{"compound": "monoclinic (P21/c) Hf0.5Zr0.5O2 with Mn on 9.38% of the cation sites and compensating vacancies on 4.69% of the O sites", "system": "stress-free, one quasi-random Zr15Hf14Mn3O61 cell", "method": "r²SCAN+rVV10", "average AIM (Bader) charge of Mn [e]": 1.52, "average AIM (Bader) charge of Hf [e]": 2.71, "average AIM (Bader) charge of Zr [e]": 2.67, "average AIM (Bader) charge of O [e]": -1.35}
{"compound": "the gas-phase reaction Hf(NMe2)3(NEt2) → Hf(NMe2)2(NEt2) + NMe2", "method": "PBE0-D3(BJ)", "remark": "not checked against measurements", "bond dissociation enthalpy (BDE) at 298 K [kJ/mol]": 377.7, "entropy change of the reaction at 298 K and 1 bar [J/(mol K)]": 197}
{"compound": "reaction intermediate for Al–O bond cleavage by Cl⁻ in Al(OH)2(H2O)-OAl(OH)2(H2O) (Al2O3 cluster model) in aqueous solution", "system": "3 further explicit waters, etchant at 1 mol/L, a path on which the metal first binds the new group; at this point: with the bond whole and a new group other than water on the metal", "method": "ωB97M-V/SMD//B3LYP-D4", "Al-O Wiberg bond order (bond to the leaving group)": 0.46, "IAO-derived charge of the aluminum center [e]": 1.40, "IAO charge on the leaving O [e]": -0.93, "Al-Cl Wiberg bond order (new bond)": 0.78}
{"compound": "reaction Rh(EtCp)(cod)(g) + 81/4 O2(g) → Rh(s) + 15 CO2(g) + 21/2 H2O(g)", "system": "cod: 1,5-cyclooctadiene", "method": "r²SCAN+rVV10//rev-vdW-DF2", "remark": "this method missed its lab check, putting depositions too far uphill", "reaction energy (electronic) [eV]": -82.59, "Gibbs reaction energy at 200 °C, all gases at 1 bar each [eV]": -84.91, "Gibbs reaction energy at 300 °C, all gases at 1 bar each [eV]": -85.48, "Gibbs reaction energy at 400 °C, all gases at 1 bar each [eV]": -86.07}
{"compound": "H2O2 on defective single-layer MoS2 (unsupported), with 1 in 16 S sites of the top S layer vacant", "system": "coverage 0.72 per nm², intact", "method": "r²SCAN+rVV10", "remark": "at best metastable, as a reacted form is lower in r2SCAN+rVV10", "Q_Bader(adsorbate), net [e]": -0.03, "vacuum energy level shift on adsorption [eV]": 0.17}
{"compound": "gaseous Al(iPr)2", "system": "name: diisopropylaluminium", "method": "ωB97M-V//ωB97X-D3(BJ)", "adiabatic IP [eV]": 5.82}
{"compound": "the gas-phase reaction SnCl2(NMe2)2 → SnCl(NMe2)2 + Cl", "method": "a collision-limit estimate on ωB97M(2)//PBE0-D3(BJ)", "remark": "not checked against measurements", "log10 of an upper bound on the high-pressure rate constant in s⁻¹ at 200 °C": -22.4, "log10 of an upper bound on the high-pressure rate constant in s⁻¹ at 300 °C": -15.4, "log10 of an upper bound on the high-pressure rate constant in s⁻¹ at 400 °C": -10.4}
{"compound": "InGaZnO4 (amorphous, quench rate = 3 K/ps)", "system": "O atom (neighbours Ga at 1.88 Å (which has 4 O), In at 2.19 Å (7 O), In at 2.19 Å (6 O); 3.26 Å from the defect) at an O vacancy holding one H (charge +1; as H on metal; the missing O was bonded to 2 Ga and 1 Zn; nearest metals Ga at 1.7 Å, Zn at 1.8 Å, Ga at 2.1 Å, Zn at 3.6 Å and In at 3.6 Å)", "method": "r²SCAN", "remark": "such values missed their lab check; a learned potential made the glass; includes a lasting rearrangement of the glass", "nuclear quadrupole coupling constant C_Q of ¹⁷O [MHz]": 1.90, "electric-field-gradient (EFG) asymmetry η": 0.54}
{"compound": "N on O's site in amorphous In-Zn oxide (In:Zn = 1:2)", "system": "at an O site originally bonded to Zn at 1.96 Å, In at 2.22 Å, In at 2.23 Å, In at 2.26 Å", "method": "HISS", "remark": "a learned potential made the glass; not checked against measurements, and a related check on crystals missed; one site in one model", "E_CBM - E(1+/1-) [eV]": 1.31, "E(1+/1-) - E_VBM [eV]": 1.58}
{"compound": "third transition state in the aqueous cleavage of the Si-O bond of SiF2-O in the ring SiF2O(SiH2O)4 (a cluster model of SiO2) by water", "system": "3 further explicit waters, in pure water, associative path; at this point: H transfer", "method": "ωB97M-V/SMD//B3LYP-D4", "Si-O Wiberg bond order (bond to the leaving group)": 0.44, "IAO-derived charge of the silicon center [e]": 1.97, "IAO charge on the leaving O [e]": -0.90}
{"compound": "SrSn4", "space_group": "Cmcm, no. 63", "system": "r2SCAN structure, axes a < c < b", "method": "r²SCAN+SOC + Boltzmann transport with a constant mean free path", "remark": "the same calculation in r2SCAN missed its lab check", "ordinary RH at 295 K (H ∥ a, low-field limit, negative if electron-like) [×10⁻¹⁰ m³/C]": 0.924, "ordinary Hall coefficient R0 at 295 K in a weak field parallel to b (negative for electron-like carriers) [×10⁻¹⁰ m³/C]": 1.89, "low-field ordinary Hall coeff. (295 K, B ∥ c, n-type negative) [×10⁻¹⁰ m³/C]": -0.807, "directionally averaged low-field Hall coefficient R0 at T = 295 K [×10⁻¹⁰ m³/C]": 0.667}
{"compound": "rutile-structured TiO2 with 2 aluminum substituted for titanium and 1 missing oxygen atom per 16 formula units", "system": "lowest arrangement found, (100) film at -1% biaxial strain, space group Cm, the ideal rutile cell's axes", "method": "LDA", "remark": "the same calculation in r2SCAN+rVV10 missed its lab check; the rutile cell can't hold a distortion that may lower it; r2SCAN+rVV10 missed a lab check of how strain shifts anatase's soft mode; undoped rutile TiO2 comes out much too soft", "a-axis soft-mode frequency [cm⁻¹]": 88, "soft-mode frequency along the b axis [cm⁻¹]": 88, "c-axis soft-mode frequency [cm⁻¹]": 80, "soft-mode share of the a-axis lattice permittivity": 0.37, "fractional soft-mode contribution to ε_ion along b": 0.30, "proportion of the ionic dielectric response along c arising from the soft phonon": 0.44}
{"compound": "lone ruthenium adatom on a pseudomorphic Pd monolayer film on W(110)", "method": "r²SCAN+rVV10", "remark": "not checked against measurements; the added element's arrangement is assumed", "hopping barrier along the easiest diffusion direction [eV]": 0.401}
{"compound": "dissociative electron ionisation of an isolated AsI2 molecule giving neutral AsI, I⁺ and 2 outgoing electrons", "method": "B2GP-PLYP-D3(BJ)//ωB97X-D3(BJ)", "remark": "not checked against measurements", "minimum energy thermochemically required for the reaction at 0 K [eV]": 12.25}
{"compound": "isolated system of one neutral cobalt atom and one neutral cadmium atom", "system": "lowest electronic state found, relative to the separate atoms", "method": "scalar-relativistic ωB97M-V", "remark": "not checked against measurements", "interaction energy at a separation of 1.3 Å [eV]": 40.99, "interaction energy at a separation of 1.4 Å [eV]": 27.26, "interaction energy at a separation of 1.5 Å [eV]": 17.96, "interaction energy at a separation of 1.6 Å [eV]": 11.73, "interaction energy at a separation of 1.8 Å [eV]": 4.943, "interaction energy at a separation of 2 Å [eV]": 1.919}
{"compound": "reaction of adsorbed Ta(CH3) with adsorbed H to give adsorbed Ta and adsorbed CH4 on the Al-terminated (110) surface of Al3Ta", "method": "harmonic transition-state theory on optB88-vdW//rev-vdW-DF2", "remark": "the same calculation in rev-vdW-DF2 missed its lab check on barriers; the saddle is only one stage's, and another may be higher; a lower minimum lies just before the saddle; DFT didn't follow the whole path", "log₁₀(k1/s⁻¹), forward step, per site with θ = 1 for each adsorbed reactant, T = 200 °C": 6.9, "log₁₀(k1/s⁻¹), forward step, per site with θ = 1 for each adsorbed reactant, T = 300 °C": 7.9, "log₁₀(k1/s⁻¹), forward step, per site with θ = 1 for each adsorbed reactant, T = 400 °C": 8.7}
{"compound": "Ti at the Rh/TiN coincidence interface (Rh(111) ∥ TiN(111), Ti-terminated)", "system": "one solute atom per 1.00 nm², matched at 16:13 surface cells, rotated by 13.9°, TiN strained by -0.4% and -0.4%", "method": "RPBE", "remark": "the same calculation in r2SCAN missed its lab check; an idealized interface, with no sites tried inside the TiN; the conductor would break within itself first", "change in ideal work of separation per segregant atom, Rice-Wang thermodynamic model, segregant on the TiN fracture surface (negative if embrittling) [eV]": 2.96}
{"compound": "AlEt3 adsorbed on bare Cu2O(111)", "system": "coverage 0.81 per nm², reacted: split into AlC4H10 (on Cu and O) and C2H5O (with O from the surface, unbound), 1 Al-C bond opened", "method": "RPBE-D3//r²SCAN+rVV10", "remark": "not checked against measurements; counts from the monomer, though the vapour can be largely dimers; the surface is metastable, as it has a lower form; other products may be lower", "reactive adsorption energy E_ads vs. gas-phase adsorbate (more negative = stronger binding) [eV]": -4.50}
{"compound": "CH2C* dissociation to CHC* + H* over the hexagonal MoSi2(10-11) surface with Si termination", "method": "harmonic transition-state theory on RPBE//rev-vdW-DF2", "lg(k_fwd/s⁻¹) at 200 °C": -2.1, "lg(k_fwd/s⁻¹) at 300 °C": 0.5, "lg(k_fwd/s⁻¹) at 400 °C": 2.4, "log10(k_rev/s⁻¹) at 300 °C, per site at unit coverages": 1.4}
{"compound": "amorphous Al2O3 film on amorphous In3GaZn2O8", "system": "O atom (bonded to 3 Al at 1.79 to 1.82 Å; 5.3 Å into the amorphous Al2O3 from the interface) in a stack", "method": "HSE06", "remark": "one small model of the interface", "q_O (IAO, ground state) [e]": -0.89}
{"compound": "β-silicon nitride", "system": "interstitial lanthanum atom, in the lowest form on its migration path", "method": "GGA-PBEsol", "remark": "not checked against measurements", "lowest eigenvalue of the elastic dipole tensor in charge state +3, with the Fermi level at the VBM (positive for lattice expansion) [eV]": -3.1, "middle of the three eigenvalues of the elastic dipole P, charge state q = +3, Fermi level pinned at the VBM, P > 0 for expansion [eV]": 19.5, "maximum eigenvalue of the elastic dipole tensor Pij for q = +3 and EF = E_VBM (positive = expansive) [eV]": 19.5}
{"compound": "amorphous In-Ga-Zn-O (In:Ga:Zn = 10:1:1)", "system": "In atom (bonded to 6 O; 2.96 Å from the defect) at interstitial H (charge -1; as H on metal; nearest metals In at 2.0 Å, In at 2.0 Å, In at 2.5 Å, In at 3.0 Å and Zn at 3.1 Å)", "method": "LAK on r²SCAN geometries", "remark": "such values missed their lab check, which had only other elements; a learned potential made the glass; usually not the lowest form at this charge", "nuclear quadrupole interaction constant C_Q(¹¹⁵In) [MHz]": -134}
{"compound": "zinc-blende gallium phosphide", "space_group": "F-43m, no. 216", "system": "interstitial aluminum atom", "method": "HSE06", "remark": "a lower state may be missing; a further charge may be stable; this method missed its lab check", "highest thermodynamically stable charge state [e]": 3}
{"compound": "Al(N(CH3)2)2(Me-amd) adsorbed on Al/Sc-terminated Al3Sc(111)", "system": "Me-amd: N,N'-dimethylacetamidinate", "method": "detailed balance with unit sticking on rev-vdW-DF2", "remark": "this method missed its lab check on binding energies", "base-10 logarithm of the desorption rate constant in s⁻¹ at 200 °C": 2.6, "base-10 logarithm of the desorption rate constant in s⁻¹ at 300 °C": 5.8, "base-10 logarithm of the desorption rate constant in s⁻¹ at 400 °C": 8.0}
{"compound": "cobalt disilicide", "system": "B-steps, running along a close-packed direction with triangular microfacets, on the (111) surface, fluorite structure, unreconstructed, terrace ending in a whole Si-Co-Si layer, one layer high, from the vicinal (221) surface with terraces 10.8 Å wide, third lowest-energy edge termination in PBEsol at midway chemical potentials, whose least coordinated atom is Co with 4 neighbours, with 1 fewer Si atom per period than the crystal and its terraces would have, for the Si atom with 7 neighbours within 2.76 Å", "method": "GGA-PBEsol", "z − z_bulk (z along the outward normal of the vicinal surface) [angstrom]": -0.06, "mean bond strain with respect to the bulk crystal [%]": 0.7}
{"compound": "amorphous In-Ga-Zn-O (In:Ga:Zn = 1:2:1)", "system": "Ga atom (bonded to 4 O; to 5 O without the defect; 2.17 Å from the defect) at an O vacancy holding one H (charge +1; as H on metal; the missing O was bonded to 1 In and 2 Ga; nearest metals Ga at 1.8 Å, In at 1.9 Å, Ga at 2.2 Å, Ga at 3.6 Å and Ga at 3.7 Å)", "method": "r²SCAN", "remark": "not checked against measurements; a learned potential made the glass; includes a lasting rearrangement of the glass; without the cell's charged background, about 0.2 eV higher per unit of positive charge; with the core hole its sign may differ", "initial-state ΔBE(Ga 1s) vs. the Ga mean in the defect-free film [eV]": -0.04, "Ga 1s binding energy shift without final-state effects, relative to the same atom in the absence of the defect [eV]": 0.02}
{"compound": "elementary step SiClI2* → SiI2* + Cl* on the Ni-terminated (100) surface of δ-Ni2Si (axes b < a < c)", "method": "r²SCAN+rVV10//rev-vdW-DF2", "remark": "not checked against measurements; a bond is so stretched that an adsorbate may be little more than its pieces", "surface reaction energy ΔE, each adsorbate in its own cell [eV]": -0.14}
{"compound": "free-standing rutile (P42/mnm) TiO2(001) slab with 10 cation layers", "system": "2×2 cell, with 4 NH3 taken up on each face per 84 Å² cell", "method": "one-shot HSE06 on r²SCAN+rVV10 orbitals and geometries", "remark": "not checked against measurements", "E_surf (mean of both faces, relative to the crystal and free NH3 at 0 K) [J/m2]": 0.57, "energy of adsorption on the initially bare film, per NH3 (negative when energetically favoured) [eV]": -0.974}
{"compound": "bare Ru(0001)", "system": "reaction [C7H5O]* + Ru(EtCp)2 → EtCp* + [C7H5O]Ru(EtCp)* (Ru(EtCp)2 = bis(ethylcyclopentadienyl)ruthenium) at a full inhibitor layer of benzaldehyde (bound by benzaldehyde → C7H5O* + ½ H2; 2.5 per nm²), less one molecule per cell,, 1.57 nm² cell", "method": "optB88-vdW//r²SCAN+rVV10", "remark": "not checked against measurements", "saddle-point energy relative to the isolated reactants [eV]": 1.73, "barrier height measured from the adsorbed state [eV]": 3.07, "final-state energy with products adsorbed, relative to reactants at infinite separation [eV]": 0.90}
{"compound": "hydroxylated m-HfO2(-111) with terminal and bridging OH coverages of 2.3 and 2.3 nm⁻²", "system": "surface Hf atom (bonded to 6 O, and to O of the adsorbate; 1.8 Å below the adsorbate-free surface's top heavy atom) beside intact adsorbed tBuCOOH, coverage 0.76 per nm²", "method": "HSE06 ΔSCF on r²SCAN+rVV10 geometries", "remark": "its lab check passed, but had no case like this; at best metastable, as a reacted form is lower; less sure for a transition metal in a compound", "Hf 4f7/2 chemical shift referenced to the substrate's own Hf 4f7/2 line [eV]": 0.23}
{"compound": "diamond cubic silicon", "system": "substitutional germanium next to the silicon self-interstitial, charge +1, spin 1/2, about Cs symmetry, nucleus: Si with 4 Si at 2.35 to 2.38 Å, 3.06 Å from the atom with the most spin, mean of 2 alike", "method": "HSE06", "remark": "this charge is never the stable one; the isotropic part lacks core polarization", "Fermi-contact hyperfine coupling a for silicon-29 [MHz]": -18.8, "axial component b of the ²⁹Si hyperfine tensor (A∥ = a + 2b) [MHz]": -1.64}
{"compound": "subsurface O_i beneath Al/Co-terminated CoAl(110)", "system": "the most weakly bound atom of an adsorbed layer of 10.3 O atoms/nm² (7 per cell), with the others left on the surface, most stable site 2.15 to 4.3 Å deep", "method": "r²SCAN+rVV10 on rescaled rev-vdW-DF2 geometries", "remark": "the same calculation in rev-vdW-DF2 missed its lab check on pure metals; the slab may have a lower magnetic state; magnetic, but relaxed without spin; reference state: magnetic, but relaxed without spin", "relative energy vs. surface O [eV]": 2.94}